Computed values

Compound  Space group  Functional  Result
SnCa2SrO  P4/mmm, #123  r²SCAN  mean Bader effective charge QB of Sr 1.33 e; mean Bader effective charge QB of Ca 1.37 e; mean Bader effective charge QB of Sn -2.51 e; mean Bader effective charge QB of O -1.57 e
TiAc2N3H  Immm, #71  r²SCAN  mean Bader effective charge QB of Ac 1.99 e; mean Bader effective charge QB of Ti 1.96 e; mean Bader effective charge QB of N -1.77 e; mean Bader effective charge QB of H -0.64 e
AuCo2Y6  Immm, #71  r²SCAN  mean Bader effective charge QB of Y 1.13 e; mean Bader effective charge QB of Co -2.03 e; mean Bader effective charge QB of Au -2.70 e
Cr3GaMg2S8  R-3m, #166  r²SCAN  mean Bader effective charge QB of Mg 1.67 e; mean Bader effective charge QB of Ga 1.40 e; mean Bader effective charge QB of Cr 1.44 e; mean Bader effective charge QB of S -1.13 e
Al3Rh2La  P6/mmm, #191  r²SCAN  mean Bader effective charge QB of La 1.41 e; mean Bader effective charge QB of Rh -2.55 e; mean Bader effective charge QB of Al 1.23 e
Pd6Ni2Mo  C2/m, #12  r²SCAN  mean Bader effective charge QB of Mo 0.85 e; mean Bader effective charge QB of Ni 0.08 e; mean Bader effective charge QB of Pd -0.17 e
HfEuLi2F8  I-4, #82  r²SCAN  mean Bader effective charge QB of Li 0.92 e; mean Bader effective charge QB of Eu 1.71 e; mean Bader effective charge QB of Hf 2.93 e; mean Bader effective charge QB of F -0.81 e
NbMn2Si  Fm-3m, #225  r²SCAN  mean Bader effective charge QB of Mn 0.16 e; mean Bader effective charge QB of Nb 0.58 e; mean Bader effective charge QB of Si -0.89 e
Au4Ca4Ba  P42/n, #86  r²SCAN  mean Bader effective charge QB of Ba 1.24 e; mean Bader effective charge QB of Ca 1.36 e; mean Bader effective charge QB of Au -1.67 e
Pt3Rb2S4  Fmmm, #69  r2SCAN+rVV10  mean Bader effective charge QB of Rb 0.83 e; mean Bader effective charge QB of Pt 0.14 e; mean Bader effective charge QB of S -0.52 e
RhKF5  Imma, #74  r²SCAN  mean Bader effective charge QB of K 0.93 e; mean Bader effective charge QB of Rh 2.03 e; mean Bader effective charge QB of F -0.59 e
GaZn3Rh  P213, #198  r²SCAN  mean Bader effective charge QB of Rh -0.95 e; mean Bader effective charge QB of Zn 0.21 e; mean Bader effective charge QB of Ga 0.32 e
Al4AuCoY2  Amm2, #38  r²SCAN  mean Bader effective charge QB of Y 1.62 e; mean Bader effective charge QB of Co -3.17 e; mean Bader effective charge QB of Au -3.49 e; mean Bader effective charge QB of Al 0.86 e
ZnMgGeO4  P4122, #91  r²SCAN  mean Bader effective charge QB of Mg 1.76 e; mean Bader effective charge QB of Zn 1.37 e; mean Bader effective charge QB of Ge 2.45 e; mean Bader effective charge QB of O -1.40 e
CaSiAs2  I-42d, #122  r²SCAN  mean Bader effective charge QB of Ca 1.48 e; mean Bader effective charge QB of Si 1.49 e; mean Bader effective charge QB of As -1.48 e
SnCu3Pd6  P21/m, #11  r²SCAN  mean Bader effective charge QB of Pd -0.27 e; mean Bader effective charge QB of Cu 0.25 e; mean Bader effective charge QB of Sn 0.86 e
Pd3RuSc4  P4/mmm, #123  r²SCAN  mean Bader effective charge QB of Sc 1.56 e; mean Bader effective charge QB of Ru -1.72 e; mean Bader effective charge QB of Pd -1.51 e
In5Zn2Ti4  P2/m, #10  r²SCAN  mean Bader effective charge QB of Ti 1.03 e; mean Bader effective charge QB of Zn -0.78 e; mean Bader effective charge QB of In -0.51 e
WNpCsO6  Imma, #74  r2SCAN+U  mean Bader effective charge QB of Cs 0.92 e; mean Bader effective charge QB of Np 2.78 e; mean Bader effective charge QB of W 3.26 e; mean Bader effective charge QB of O -1.16 e
NiBiLa2O6  P21/c, #14  r2SCAN+U  mean Bader effective charge QB of La 2.15 e; mean Bader effective charge QB of Bi 2.08 e; mean Bader effective charge QB of Ni 1.33 e; mean Bader effective charge QB of O -1.29 e
Hf3Sc2Si4  P21/c, #14  r²SCAN  mean Bader effective charge QB of Sc 1.52 e; mean Bader effective charge QB of Hf 1.24 e; mean Bader effective charge QB of Si -1.69 e
VSrK2B5O12  P21, #4  r²SCAN  mean Bader effective charge QB of K 0.88 e; mean Bader effective charge QB of Sr 1.68 e; mean Bader effective charge QB of V 2.23 e; mean Bader effective charge QB of B 2.43 e; mean Bader effective charge QB of O -1.49 e
Na3H5Se4O16  P-1, #2  r²SCAN  mean Bader effective charge QB of Na 0.91 e; mean Bader effective charge QB of H 0.66 e; mean Bader effective charge QB of Se 2.98 e; mean Bader effective charge QB of O -1.12 e
Ni3Pd2Ga8  Cmmm  r²SCAN  mean Bader effective charge QB of Ni -0.47 e; mean Bader effective charge QB of Pd -0.86 e; mean Bader effective charge QB of Ga 0.39 e
C11H12N2O  P21, #4  r2SCAN+rVV10  mean Bader effective charge QB of C 0.20 e; mean Bader effective charge QB of H 0.06 e; mean Bader effective charge QB of O -1.24 e; mean Bader effective charge QB of N -0.89 e
YMgPt2Ga2  P-3m1  r²SCAN  mean Bader effective charge QB of Y 1.83 e; mean Bader effective charge QB of Mg 1.62 e; mean Bader effective charge QB of Pt -1.85 e; mean Bader effective charge QB of Ga 0.13 e
ordered Sr0.5Ca0.5CuSb  P-3m1, #164  r²SCAN  mean Bader effective charge QB of Sr 1.42 e; mean Bader effective charge QB of Ca 1.43 e; mean Bader effective charge QB of Cu -0.27 e; mean Bader effective charge QB of Sb -1.16 e
IrRh2MnS8  P2/m, #10  r²SCAN  mean Bader effective charge QB of Mn 1.00 e; mean Bader effective charge QB of Rh 0.55 e; mean Bader effective charge QB of Ir 0.61 e; mean Bader effective charge QB of S -0.34 e
Pd2LaAsP  P4/nmm, #129  r²SCAN  mean Bader effective charge QB of La 1.65 e; mean Bader effective charge QB of Pd -0.38 e; mean Bader effective charge QB of As -0.30 e; mean Bader effective charge QB of P -0.58 e
K5HBr4  I4/mmm, #139  r2SCAN+rVV10  mean Bader effective charge QB of K 0.83 e; mean Bader effective charge QB of H -0.81 e; mean Bader effective charge QB of Br -0.84 e
GaZnY  P-6m2, #187  r²SCAN  mean Bader effective charge QB of Y 1.62 e; mean Bader effective charge QB of Zn -0.68 e; mean Bader effective charge QB of Ga -0.94 e
Al4Mo3Si2  C2, #5  r²SCAN  mean Bader effective charge QB of Mo -1.20 e; mean Bader effective charge QB of Al 1.35 e; mean Bader effective charge QB of Si -0.90 e